Q: What does r2SCAN meta-GGA give for N(O) in baddeleyite (zirconium(IV) oxide) (O site surrounded by 4 Zr atoms averaging 2.21 Å away, m_tot(q = 0) = 1 μB, m_tot(q = -1) = 0 μB, q = 0 not in its ground-state configuration) (remark: one charge is never the lowest (negative U); this method missed its lab check)?
A: The (0/-1) thermodynamic transition level above the valence band edge is 0.76 eV and the (0/-1) thermodynamic transition level below the conduction band edge is 3.39 eV.

Task: estimate the HSE06 hybrid DFT result for the Si(B)–V(N) complex in zincblende boron nitride (lowest-energy structure taken separately for each charge) (remark: not checked against measurements).
Answer: (+2/+1) thermodynamic transition level above the valence band edge 2.57 eV, pressure derivative of the (+2/+1) level position above the valence-band maximum -8 meV/GPa and shift per unit pressure of the (+2/+1) trap depth measured from the conduction band edge, EC − ET 11 meV/GPa